First-principles data

[hybrid DFT (HSE06)] Zr₂TiAu (P4/mmm), +1.6% biaxial strain in the (100) plane: cell volume per atom = 20.4 Å³/atom